Computed values

HSE06 predicts that BiKO6OsSc (R3) has a calculated least direct gap of 2.30 eV, a density of 7.29 g/cm³ and an energy above competing phases of 22 meV/atom. r2SCAN+rVV10 predicts that GaLaMgTe4 (I-4) has a volume of 31.9 Å³/atom. r2SCAN predicts that O4OsTb (P2_1/c) (remark: 4f moments left out) has a largest atomic moment of 1.15 μB, a magnetisation of 0.00 T and a lead of parallel spins over the best other order of -256 meV per magnetic atom. r2SCAN+U gives TiGe2O4 (P42/mbc) an energy of formation of -2.15 eV/atom. r2SCAN predicts that L12 MnPd3 (remark: the magnetic order is undecided) has a net moment of 0.00 μB/atom. r2SCAN predicts that MgO6Os2 (C2/m) has a calculated band gap of 0.78 eV. r2SCAN+rVV10 predicts that AuAl3S5 (P3m1) (no spin) has a density of 4.26 g/cm³ and a cohesive energy of 4.38 eV/atom. r2SCAN+U predicts that AgCrO4V (Pnma) has a density of 6.24 g/cm³ and an energy above competing phases of 119 meV/atom. r2SCAN predicts that FSbSr2 (P4_2/mmc) has a volume of 30.5 Å³/atom. r2SCAN predicts that CMn2Mo3 (I4/mmm) has a volume of 13.6 Å³/atom. HSE06 predicts that Lu2B4O9 (P-1) has a calculated least direct gap of 7.80 eV. r2SCAN predicts that CaAg2HfO4 (Pbcn) has an energy of formation of -2.33 eV/atom. G0W0 from r2SCAN, before the exciton predicts that O8SSc2Se2Zr4 (P-3m1) has a calculated band gap by G0W0, before the exciton of 2.60 eV. r2SCAN gives AlGe4 (Cmcm) a volume of 22.0 Å³/atom. r2SCAN gives NiO (P6_3/mmc) a net moment of 0.00 μB/atom. r2SCAN+rVV10 predicts that MgMn2P4Rh2 (P2_1/m) has a density of 5.92 g/cm³, a cohesive energy of 4.48 eV/atom and a states at Fermi level of 0.347 per eV per atom. r2SCAN+U predicts that FeO4Zr (I4_1/a) has an energy of formation of -2.47 eV/atom. r2SCAN predicts that InMgO2 (P4/nmm) has a density of 5.06 g/cm³, an energy above competing phases of 42 meV/atom and a cohesive energy of 4.67 eV/atom. G0W0 from HSE06 with spin-orbit coupling gives BaSb2Sn2 (R-3m) (start: HSE06) a margin of the class by G0W0 of 0.07 eV and an inversion energy by G0W0 (negative if inverted) of 0.07 eV. r2SCAN+rVV10 predicts that Bi5Ta3 (Cccm) has a volume of 28.6 Å³/atom. HSE06 gives Li4MnO6 (R3c) a calculated least direct gap of 3.42 eV, a density of 2.81 g/cm³ and an energy above competing phases of 365 meV/atom. r2SCAN+rVV10 predicts that AuRuF7 (P-1) has a calculated band gap of 1.19 eV. r2SCAN predicts that BiGa5Ge2 (P1) has a net moment of 0.00 μB/atom. PBEsol+DMFT at 600 K with a fixed double counting, paramagnetic predicts that BiTiZr2 (I4/mcm) (double counting: fixed, bands: pbesol, kelvin: 600) has a paramagnet's gap by DMFT of 0.0 eV, a mass enhancement by DMFT of 1.11, an electronic heat capacity coefficient γ by DMFT, per formula unit of 11.7 mJ/(mol K²), a paramagnet's largest lasting local moment along one axis by DMFT of 0.39 μB and a largest instantaneous local moment along one axis by DMFT of 1.72 μB. r2SCAN gives AlSi6 (R-3m) a density of 2.28 g/cm³, an energy above competing phases of 126 meV/atom, a cohesive energy of 4.39 eV/atom and a states at Fermi level of 0.21 per eV per atom. r2SCAN gives C2GeMn4Pr2Si (Amm2) a volume of 15.9 Å³/atom. r2SCAN predicts that AlH6KLiRb (R-3m) has a volume of 12.8 Å³/atom. r2SCAN predicts that B2 LuPd has a density of 11.72 g/cm³, a cohesive energy of 5.16 eV/atom and a states at Fermi level of 0.518 per eV per atom. r2SCAN predicts that Rb2CuVO4 (C2/m) has a density of 3.77 g/cm³, an energy above competing phases of 28 meV/atom and a cohesive energy of 4.75 eV/atom. r2SCAN gives Al2BaO5Pd (Cmcm) a volume of 14.4 Å³/atom. r2SCAN+rVV10 predicts that TbTiVN4 (Pna21) has an energy of formation of -1.59 eV/atom. r2SCAN+U predicts that NiO3Zr (Cmcm) has a largest atomic moment of 1.66 μB, a magnetisation of 0.00 T and a lead of parallel spins over the best other order of -0.9 meV per magnetic atom.